Simulation summary

Within r2SCAN, an In atom (neighbours O at 2.05, 2.06 and 2.08 Å; nearest metal In at 3.19 Å; 1.56 Å from the defect) with the most spin in its sphere at an O vacancy with one H 3.4 Å away (charge 0; as H on metal; the missing O was bonded to 3 In and 1 Ga; the metals nearest to the vacant site are In at 1.6 Å, Ga at 2.2 Å, In at 2.3 Å, In at 3.3 Å and Ga at 3.6 Å) in amorphous ternary oxide containing indium and gallium in a mole ratio of 1 to 1 (remark: a learned potential made the glass; this form is never the stable one in HSE06) is found to have a net s spin on the atom (in its PAW sphere) of 0.107 electrons, a net p spin on the atom (in its PAW sphere) of 0.094 electrons and a net d spin on the atom (in its PAW sphere) of 0.006 electrons.

Within DD-PBE0, Ge self-diffusion along the Σ9 (221)[1-10] symmetric tilt grain boundary in diamond-cubic Ge (charge state 0) (remark: not checked against measurements; its electronic state is unsure; a filled level lies in the conduction band, so the defect's own charge may not be the cell's) is found to have an activation energy in the easiest direction minus the bulk's of -0.11 eV.

Within r2SCAN+rVV10//rev-vdW-DF2, bond cleavage in adsorbed SiH3N(CH3)2 yielding SiH2N(CH3)2* + H* on the Mo/Si termination of tetragonal MoSi2(110) (remark: the same calculation in rev-vdW-DF2 missed its lab check) is found to have an activation barrier from the adsorbed reactant of 0.25 eV and an energy of the transition state relative to the gas-phase reactant of -1.65 eV.

interstitial O atom in the vicinity of the a-ZrO2/a-Al2O3 interface (a-Al2O3, 2.7 Å from interface 1, neighbours 1 Al + 1 O at q = +2, 2 Al + 1 Zr at q = -2) was studied in HISS (remark: one site in one model; the same calculation in HSE06 missed its lab check), where its effective correlation energy U (charge +1) equals -0.41 eV.

the Si2H6* → 2SiH3* step on Si-terminated Mo3Si(110) + 5.9 I/nm² (surface cell area 1.35 nm²) was studied in rev-vdW-DF2 (remark: the layer rearranges into a higher form than its reference, and a lower one may exist), where its Si-Si distance in the transition state (breaking bond) equals 2.66 Å, its magnitude of the transition state's imaginary frequency (rigid slab) equals 214 cm-1, its net Bader charge on the adsorbate in the transition state equals -0.12 e and its zero-point correction to the forward barrier equals -0.05 eV.

In incorporated on the Hf sublattice paired with Ta incorporated on the Hf sublattice in monoclinic hafnium(IV) oxide (charge +1, spin 1/2, about C1 symmetry, nucleus: O with 3 Hf at 2.04 to 2.19 Å, 2.7 Å from the atom with the most spin) was studied in r2SCAN on HSE06 geometries (remark: the sign means little, as η is near 1), where its quadrupole coupling eQVzz/h of ¹⁷O equals -1.77 MHz.

Within LAK on r2SCAN geometries, an O atom (bonded to 3 In and 1 Ga; 3.95 Å from the defect) at interstitial H (charge +1; as a hydroxyl; nearest metals In at 2.7 Å, In at 2.7 Å, In at 2.8 Å, In at 2.9 Å and In at 3.0 Å) in amorphous ternary oxide containing indium and gallium in a mole ratio of 3 to 1 (remark: such values missed their lab check; a learned potential made the glass; includes a lasting rearrangement of the glass) is found to have a quadrupole coupling C_Q of ¹⁷O of -0.76 MHz.

Within RPBE//rev-vdW-DF2, cyclo[C(CH3)CHCCHCH]* on D0₂₃-ZrAl3(110), Al termination (remark: the same calculation in rev-vdW-DF2 missed its lab check) is found to have a formation energy (against CH4(g) and H2(g)) of 7.28 eV.